DFT results

Calculations on Zr6FeZn2 [P-62m] with DFT-r2SCAN yield a mean spins by Hirshfeld partitioning (Fe) of 1.17 μB.

Calculations on Fe2 Hf3 In1 [#123] with DFT-r2SCAN yield a mean spins by Hirshfeld partitioning (Fe) of 1.51 μB.

With DFT-r2SCAN, we obtain for La2CoGa [P21/m] a mean spins by Hirshfeld partitioning (Co) of 1.25 μB.

With DFT-r2SCAN, we obtain for Fe1 Hf2 Nb1 [#123] a mean spins by Hirshfeld partitioning (Fe) of 1.18 μB.

With DFT-r2SCAN, we obtain for Ti3Nb2Co2 [C2/m] a mean spins by Hirshfeld partitioning (Co) of 0.50 μB.

Calculations on CrRh2 [Cmcm] with DFT-r2SCAN yield a mean spins by Hirshfeld partitioning (Cr) of 2.55 μB.

Calculations on Co1 Rh5 Sc6 [#65] with DFT-r2SCAN yield a mean spins by Hirshfeld partitioning (Co) of 1.22 μB.

With DFT-r2SCAN, we obtain for C1 Cu1 Fe1 Sc2 [#123] a mean spins by Hirshfeld partitioning (Fe) of 1.97 μB.

With DFT-r2SCAN, we obtain for Co1 Hf2 Mo1 [#225] (remark: The state that began with all its spins parallel has lost its moments, and lies 31 meV per spin above this order in r2SCAN, which is far less than parallel spins do in the model. So its spins don't follow the model, and none of these values can be relied on) a mean spins by Hirshfeld partitioning (Co) of 1.06 μB.

With DFT-r2SCAN, we obtain for Co2 Ti3 Zn3 [#189] a mean spins by Hirshfeld partitioning (Co) of 0.69 μB.

Calculations on Fe1 Nb2 V3 [#194] with DFT-r2SCAN yield a mean spins by Hirshfeld partitioning (Fe) of 1.66 μB.

Calculations on Sc3Zr3FeBi2 [P-62m] with DFT-r2SCAN yield a mean spins by Hirshfeld partitioning (Fe) of 2.25 μB.

Calculations on Co2 La2 Mg1 [#71] with DFT-r2SCAN yield a mean spins by Hirshfeld partitioning (Co) of 1.23 μB.

With DFT-r2SCAN, we obtain for V2CrGe [P42/mmc] (remark: The state that began with all its spins parallel has lost its moments, and lies 51 meV per spin above this order in r2SCAN, which is far less than parallel spins do in the model. So its spins don't follow the model, and none of these values can be relied on) a mean spins by Hirshfeld partitioning (Cr) of 1.87 μB.

With DFT-r2SCAN, we obtain for CaY3Fe [Pm-3m] a mean spins by Hirshfeld partitioning (Fe) of 1.33 μB.

With DFT-r2SCAN, we obtain for Zr6CrIn2 [P-62m] a mean spins by Hirshfeld partitioning (Cr) of 2.73 μB.

With DFT-r2SCAN, we obtain for ScNbFe2 [P4/mmm] a mean spins by Hirshfeld partitioning (Fe) of 1.28 μB.

With DFT-r2SCAN, we obtain for Fe1 Ru1 Sc1 Ta1 [#99] a mean spins by Hirshfeld partitioning (Fe) of 1.01 μB.

With DFT-r2SCAN, we obtain for Cr1 Ir2 Ti3 [#123] a mean spins by Hirshfeld partitioning (Cr) of 1.02 μB.